bare W(110) surface, reaction pyrrole → NC4H4* + H* (by N-H scission), surface cell area 1.13 nm², p = 10 Pa by transition-state theory on optB88-vdW//r2SCAN+rVV10 (remark: r2SCAN+rVV10 missed its lab check on sticking probabilities; with estimated vibrations) => log10 k_fwd (k_fwd in s⁻¹, adsorbed reactant) at 250 °C 4.4
C₂H₂* dissociation to 2 CH* on Ir(111) pre-covered with 16.5 Si atoms/nm², supercell area of 1.03 nm² by RPBE//rev-vdW-DF2 (remark: the surface itself rearranges; the layer has a lower arrangement that the search missed; the layer is metastable) => intrinsic activation energy of the surface step, from the adsorbed reactant 1.91 eV
gas-phase dissociative ionization e⁻ + Ga(EtCp)Me → Ga(EtCp)⁺ + CH3 + 2 e⁻ by PBE0-D3(BJ)//ωB97X-D3(BJ) (remark: not checked against measurements) => thermodynamic energy threshold E_thr at 0 K 8.08 eV
OH-terminated α-cristobalite SiO₂(101) bearing 4.9 single Si–OH groups per square nanometer, C atom (in C7H11NZr; bonded to H, 2 C and Zr; one of 5 alike) of the adsorbed product of the step O-Zr(C5H5)(NMe2)2* + H → O-Zr(C5H5)(NMe2)* + HNMe2 (earlier: ZrCp(NMe2)3 binds at O-H and loses NMe2 as HNMe2), at a coverage of 0.61/nm² by r2SCAN+rVV10 (remark: the product may have lower forms) => bonded C–H distance 1.08 Å, smallest bond length d(C–C) 1.42 Å, largest bond length d(C–C) 1.43 Å, bonded C–Zr distance 2.45 Å, z − z(top heavy atom of the adsorbate-free surface) 3.4 Å